Computed values

Compound & Symmetry & Case & Functional & Result \\
\hline
RaSrCu$_2$O$_4$ & No. 123 & - & Boltzmann equation in r2SCAN+U & share of the lattice thermal conductivity that is tunnelling between modes at 300 K by the Boltzmann equation in r2SCAN+U 5.34 %; mean width of the phonons, as a share of their frequency, at 300 K by the Boltzmann equation in r2SCAN+U 3.17 % \\
Ag$_3$SiS$_4$ & No. 121 & - & linear response in r2SCAN & electron-phonon coupling λ 0.79 \\
Mg$_3$Si$_9$B$_{36}$C & No. 160 & - & DFT (r2SCAN) & density 2.41 g/cm³; cohesive energy 5.75 eV/atom \\
Y$_4$SbTe$_3$ & No. 166 & - & DFT (r2SCAN) & net magnetic moment 0.0 μB/atom \\
Mg2In3CrS8 & R-3m & - & hybrid DFT (HSE06) & highest vibration at Γ, without the longitudinal shift, in HSE06 368 cm⁻¹; strength of the strongest infrared line in HSE06 1541 km/mol per formula unit; strength per volume of all the infrared lines in HSE06 19.36 km/mol per Å³; share of the strongest infrared line in the strength of all, in HSE06 26 %; frequency of the strongest infrared line in HSE06 330 cm⁻¹ \\
HoMnGe & Pnma & - & DFT (r2SCAN) & share of sunlight that a flat surface absorbs 51 %; transmittance of daylight through a film 200 nm thick 0.00 %; plasmonic quality −ε1/ε2 at 555 nm 0.00; reflectance at 555 nm 48 % \\
defect chalcopyrite zinc selenogallate & - & - & r2SCAN+rVV10 & net magnetic moment 0.0 μB/atom \\
Mg$_3$ZnSe$_4$ & No. 215 & - & DD-r2SCANH with spin-orbit coupling & calculated band gap 3.9 eV \\
Ti$_2$NbSn & No. 225 & wavelength: 633, thickness: 10 & DFT (PBEsol) & mean absorption of a small sphere in water from 400 to 700 nm 12.8 μm² per μm³; mean absorption of a small sphere in water from 700 to 1350 nm 3.8 μm² per μm³; mean ε2 of the transitions between bands from 800 to 2500 nm 40.1 \\
CaRuRhSi$_2$ & No. 119 & - & DFT (r2SCAN) & density 5.96 g/cm³; energy above competing phases -11 meV/atom; cohesive energy 5.56 eV/atom; states at Fermi level 0.47 per eV per atom \\
TiTa$_5$C$_4$ & No. 12 & - & DFT (r2SCAN) & shear modulus 136 GPa; Young's modulus 348 GPa \\
Y5CSe4 & R-3m & (10-17) surface & r2SCAN+rVV10 & surface energy 1.0 J/m2 \\